Simulation summary

A (110)-oriented surface of Heusler LiPd2Ga (No. 225) (10.5 Å thin film) was studied in PW91, where its average DOS within approximately ±0.2 eV of the Fermi level equals 0.349 states/eV per atom.
A (0001)-oriented surface of hcp Pb (No. 194) (8.8 Å thin film) was studied in DFT (LDA), where its average DOS within approximately ±0.2 eV of the Fermi level equals 0.906 states/eV per atom.
An isolated sheet of WHfSe4 (No. 8) (layer number N = 1) was studied in DFT (LDA), where its average DOS within approximately ±0.2 eV of the Fermi level equals 0.538 states/eV per atom.
Within DFT-r2SCAN, a thin (110)-oriented layer of KHg2 (approx. thickness 9 Å, Zn instead of the outermost Hg) (remark: doubtful) is found to have an average DOS within approximately ±0.2 eV of the Fermi level of 0.388 states/eV per atom.
Within DFT-PBE, a (110)-oriented surface of TaTi (No. 221) (11.6 Å thin film) is found to have an average DOS within approximately ±0.2 eV of the Fermi level of 1.829 states/eV per atom.
Within DFT-PBE, a (11-20)-oriented surface of TaSi2C2Sn (No. 156) (9.3 Å thin film) is found to have an average DOS within approximately ±0.2 eV of the Fermi level of 0.312 states/eV per atom.
Within DFT-PBE, HfTi3 (No. 44) is found to have an average DOS within approximately ±0.2 eV of the Fermi level of 1.033 states/eV per atom and an average Fermi velocity of 2.695 10⁵ m/s.
A (001)-oriented surface of RuCoSi2 (No. 4) (9.1 Å thin film) was studied in DFT (LDA), where its average DOS within approximately ±0.2 eV of the Fermi level equals 0.485 states/eV per atom.
Within DFT-PBEsol, the (001) surface of PdNi2 (C2/c) (6.3 Å film) is found to have an average DOS within approximately ±0.2 eV of the Fermi level of 1.842 states/eV per atom, a spin polarisation near the Fermi level of -83.13 % and a highest spin moment of any atom of 0.797 Bohr magnetons.
Within DFT (LDA), a (110)-oriented surface of WAs (No. 109) (3.5 Å thin film) is found to have an average DOS within approximately ±0.2 eV of the Fermi level of 1.131 states/eV per atom.
Within DFT (LDA), the (110) surface of Fe2PtNi (Pmmm) (4.2 Å film) is found to have an average DOS within approximately ±0.2 eV of the Fermi level of 1.268 states/eV per atom, a spin polarisation near the Fermi level of -65.08 % and a highest spin moment of any atom of 2.826 Bohr magnetons.
Within DFT-PBEsol, HfZrCO (No. 160) is found to have an average DOS within approximately ±0.2 eV of the Fermi level of 0.279 states/eV per atom and an average Fermi velocity of 6.885 10⁵ m/s.
A (001)-oriented surface of S (No. 65) (15.5 Å thin film) was studied in DFT (LDA), where its average DOS within approximately ±0.2 eV of the Fermi level equals 0.416 states/eV per atom.
Within RPBE, a (10-10)-oriented surface of NbReSi (No. 189) (17.8 Å thin film) is found to have an average DOS within approximately ±0.2 eV of the Fermi level of 0.567 states/eV per atom.
Within PBE+D3, α-SnO (P4/nmm) is found to have an average DOS within approximately ±0.2 eV of the Fermi level of 0.040 states/eV per atom.
Within DFT-PBE, CoB (No. 62) (remark: doubtful) is found to have an average DOS within approximately ±0.2 eV of the Fermi level of 0.174 states/eV per atom.
Within rSCAN, Ge2SiC (No. 160) is found to have an average DOS within approximately ±0.2 eV of the Fermi level of 0.118 states/eV per atom.
A (110)-oriented surface of Fe2CoNi (No. 123) (3.6 Å thin film) was studied in DFT-PBE, where its average DOS within approximately ±0.2 eV of the Fermi level equals 1.321 states/eV per atom, its spin polarisation near the Fermi level equals -74.23 % and its highest spin moment of any atom equals 2.886 Bohr magnetons.
Within DFT-r2SCAN, a (010)-oriented surface of TiNbGe4 (No. 38) (9.3 Å thin film) is found to have an average DOS within approximately ±0.2 eV of the Fermi level of 0.517 states/eV per atom.
Within DFT-PBE, TiW2 (No. 164) is found to have an average DOS within approximately ±0.2 eV of the Fermi level of 1.055 states/eV per atom and an average Fermi velocity of 3.819 10⁵ m/s.
Within DFT-PBE, the (010) surface of ZrTiSiGe (P21/m) (5.6 Å film) (remark: doubtful) is found to have an average DOS within approximately ±0.2 eV of the Fermi level of 0.416 states/eV per atom.
The (100) surface of MnFeCo (Fmm2) (5.5 Å film) was studied in DFT-PBE, where its average DOS within approximately ±0.2 eV of the Fermi level equals 1.329 states/eV per atom, its spin polarisation near the Fermi level equals -15.21 % and its highest spin moment of any atom equals 3.888 Bohr magnetons.
A (001)-oriented surface of Sr2CuO3 (No. 71) (18.8 Å thin film) was studied in DFT-PBEsol (remark: doubtful), where its average DOS within approximately ±0.2 eV of the Fermi level equals 0.113 states/eV per atom.
Within DFT (LDA), a (001)-oriented surface of FeB-type TiSi (No. 62) (4.9 Å thin film) is found to have an average DOS within approximately ±0.2 eV of the Fermi level of 1.184 states/eV per atom.
Within DFT-PBEsol, a (010)-oriented surface of Ta2Nb2CN3 (No. 12) (7.5 Å thin film) is found to have an average DOS within approximately ±0.2 eV of the Fermi level of 0.635 states/eV per atom.
Within DFT (LDA), the (010) surface of PtNiSi2 (Pmc21) (5.8 Å film) (remark: doubtful) is found to have an average DOS within approximately ±0.2 eV of the Fermi level of 0.618 states/eV per atom.
Within WC, a (001)-oriented surface of CoNiAl2 (No. 4) (13.7 Å thin film) is found to have an average DOS within approximately ±0.2 eV of the Fermi level of 0.725 states/eV per atom.
The (001) surface of Li9Al4 (C2/m) (5.2 Å film) was studied in r2SCAN+D3(BJ), where its average DOS within approximately ±0.2 eV of the Fermi level equals 0.292 states/eV per atom.
Within DFT (LDA), InGaSb2 (No. 8) is found to have an average DOS within approximately ±0.2 eV of the Fermi level of 0.394 states/eV per atom and an average Fermi velocity of 9.020 10⁵ m/s.
Within DFT-PBEsol, a (100)-oriented surface of MnAs (No. 62) (10.8 Å thin film) is found to have an average DOS within approximately ±0.2 eV of the Fermi level of 0.560 states/eV per atom, a spin polarisation near the Fermi level of -31.04 % and a highest spin moment of any atom of 3.127 Bohr magnetons.
Within PW91, a thin (100)-oriented layer of PtPd (~9 Å thick ({111} of the parent cubic lattice)) is found to have an average DOS within approximately ±0.2 eV of the Fermi level of 2.144 states/eV per atom.
A (010)-oriented surface of W3Mo2 (No. 69) (4.5 Å thin film) was studied in DFT-r2SCAN, where its average DOS within approximately ±0.2 eV of the Fermi level equals 0.861 states/eV per atom.